{"formula": "rammelsbergite (NiAs2)", "sg": "Pnnm", "xc": "r2SCAN meta-GGA", "ε_2^inter(0.5 eV)": 16, "ε_2^inter(0.75 eV)": 26, "ε_2^inter(1 eV)": 25, "ε_2^inter(1.25 eV)": 22, "ε_2^inter(1.5 eV)": 25, "ε_2^inter(2 eV)": 30}
{"formula": "Sr3Na5", "sg": "P4/mmm", "xc": "r2SCAN meta-GGA", "ε_2^inter(0.5 eV)": 45, "ε_2^inter(0.75 eV)": 25, "ε_2^inter(1 eV)": 12, "ε_2^inter(1.25 eV)": 8.8, "ε_2^inter(1.5 eV)": 4.5, "ε_2^inter(2 eV)": 1.8}
{"formula": "Cr3Ta2B4", "sg": "P2_1/c", "xc": "r2SCAN meta-GGA", "ε_2^inter(3 eV)": 16, "ε_2^inter(5 eV)": 13}
{"formula": "BaIrAl", "sg": "Pnma", "xc": "r2SCAN meta-GGA", "ε_2^inter(0.5 eV)": 51, "ε_2^inter(0.75 eV)": 37, "ε_2^inter(1 eV)": 28, "ε_2^inter(1.25 eV)": 27, "ε_2^inter(1.5 eV)": 20, "ε_2^inter(2 eV)": 18}
{"formula": "GaZn3", "sg": "Pm-3m", "xc": "r2SCAN meta-GGA", "ε_2^inter(0.5 eV)": 81, "ε_2^inter(0.75 eV)": 46, "ε_2^inter(1 eV)": 31, "ε_2^inter(1.25 eV)": 14, "ε_2^inter(1.5 eV)": 8.8, "ε_2^inter(2 eV)": 15}
{"formula": "Rh4Mg4La3", "sg": "Immm", "xc": "r2SCAN meta-GGA", "ε_2^inter(0.5 eV)": 66, "ε_2^inter(0.75 eV)": 47, "ε_2^inter(1 eV)": 34, "ε_2^inter(1.25 eV)": 31, "ε_2^inter(1.5 eV)": 26, "ε_2^inter(2 eV)": 25}
{"formula": "Al2Zn3Cu4", "sg": "P-3m1", "xc": "r2SCAN meta-GGA", "ε_2^inter(3 eV)": 18, "ε_2^inter(5 eV)": 5.3}
{"formula": "NdAuSn", "sg": "P63/mmc", "xc": "r2SCAN meta-GGA", "ε_2^inter(0.5 eV)": 20, "ε_2^inter(0.75 eV)": 70, "ε_2^inter(1 eV)": 28, "ε_2^inter(1.25 eV)": 23, "ε_2^inter(1.5 eV)": 27, "ε_2^inter(2 eV)": 15}
{"formula": "Nb4TiB6", "sg": "Cmmm", "xc": "r2SCAN meta-GGA", "ε_2^inter(0.5 eV)": 66, "ε_2^inter(0.75 eV)": 45, "ε_2^inter(1 eV)": 38, "ε_2^inter(1.25 eV)": 32, "ε_2^inter(1.5 eV)": 26, "ε_2^inter(2 eV)": 19}
{"formula": "Zn2Ir2Ba", "sg": "I4/mmm", "xc": "r2SCAN meta-GGA", "ε_2^inter(3 eV)": 19, "ε_2^inter(5 eV)": 5.7}
{"formula": "Ta2CSeS", "sg": "P3m1", "xc": "r2SCAN+rVV10", "ε_2^inter(3 eV)": 10, "ε_2^inter(5 eV)": 9.4}
{"formula": "Al2Ir2Mn2TaZr", "sg": "P-4m2", "xc": "r2SCAN meta-GGA", "ε_2^inter(3 eV)": 15, "ε_2^inter(5 eV)": 13}
{"formula": "Al7CuLaCa", "sg": "P4mm", "xc": "r2SCAN meta-GGA", "ε_2^inter(0.5 eV)": 74, "ε_2^inter(0.75 eV)": 53, "ε_2^inter(1 eV)": 47, "ε_2^inter(1.25 eV)": 38, "ε_2^inter(1.5 eV)": 30, "ε_2^inter(2 eV)": 33}
{"formula": "C15 Ir2Tm", "xc": "r2SCAN meta-GGA", "ε_2^inter(3 eV)": 15, "ε_2^inter(5 eV)": 6.6}
{"formula": "Cu6TlO8Br", "sg": "Fm-3m", "xc": "r2SCAN meta-GGA", "ε_2^inter(3 eV)": 5.0, "ε_2^inter(5 eV)": 5.7}
{"formula": "Al2Mn", "sg": "Cmcm", "xc": "r2SCAN meta-GGA", "ε_2^inter(0.5 eV)": 50, "ε_2^inter(0.75 eV)": 44, "ε_2^inter(1 eV)": 38, "ε_2^inter(1.25 eV)": 39, "ε_2^inter(1.5 eV)": 36, "ε_2^inter(2 eV)": 26}